Simulation summary

compound & symmetry & system & functional & result & measured \\
\hline
TbBr & R-3m & (0001) surface & r2SCAN+D4 & surface formation energy 0.09 J/m^2 & - \\
F64 Mo1 Si15 & No. 215 & (110) surface plane & r2SCAN+rVV10 & surface formation energy 0.10 J/m^2 & - \\
B1 Ni4 Th1 & No. 191 & (0001) surface plane, spin polarization neglected & r²SCAN & surface formation energy 1.85 J/m^2 & - \\
Cl1 S1 Sc1 & No. 59 & - & DD-r2SCANH & calculated band gap 3.64 eV & - \\
B2 Pd13 & No. 2 & ($\bar{2}$12) surface plane & r²SCAN & surface formation energy 1.65 J/m^2 & - \\
F1 Gd1 Se1 & No. 129 & - & r²SCAN & modulus of rigidity (G) 51 GPa; Young's modulus (Y) 130 GPa & - \\
HfP & P-6m2 & - & r2SCAN+rVV10 & B$_{0}$ 148 GPa & - \\
LaBi & Fm-3m & - & r2SCAN+rVV10 & cell volume per atom 36.4 Å^3/atom & - \\
Nd1 Te3 & No. 63 & - & r²SCAN & D$_{calc}$ 6.76 g cm⁻³; formation energy with respect to competing phases -19 meV per atom; total DOS at the Fermi energy 0.20 per eV per atom & - \\
B2 La1 Mg1 Ni8 & No. 191 & (0001) surface plane, spin polarization neglected & r²SCAN & surface formation energy 1.98 J/m^2 & - \\
F1 La2 N1 & No. 166 & - & r²SCAN & B$_{0}$ 90 GPa & - \\
TlInS$_{2}$-III & - & - & DD-r2SCANH with spin-orbit coupling & calculated band gap 1.02 eV & TlInS2 (C2/c): band gap 2.2 eV (indirect) \\
AgScSeS & R3m & - & r2SCAN+rVV10, harmonic & min ω$_{opt}$(Γ) (r2SCAN, < 0 if imaginary) 53 cm^-1; frequency of the top phonon branch at Γ at the r2SCAN level, ignoring LO-TO splitting 352 cm^-1; r2SCAN minimum phonon frequency ω$_{min}$ over cell-doubling modes (< 0 if imaginary) 16 cm^-1; largest-magnitude imaginary frequency in the r2SCAN phonon spectrum (shown as negative, 0 if none) 0 cm^-1; highest r2SCAN phonon frequency 377 cm^-1; centre of gravity of the r²SCAN vibrational density of states 165 cm^-1 & - \\
Be2 Gd2 Ge1 O7 & No. 113 & - & r²SCAN & heat of formation -3.08 eV atom⁻¹ & - \\
Y16Rh15In & Fm-3m & (111) surface & r²SCAN & surface formation energy 1.38 J/m^2 & - \\
Hf1 Pd6 Pr1 & No. 123 & (001) surface plane & r²SCAN & H adsorption energy (r2SCAN) -0.88 eV; N adsorption energy (r2SCAN) 0.25 eV; difference in adsorption energies (H minus N) at the r²SCAN level -1.125 eV & - \\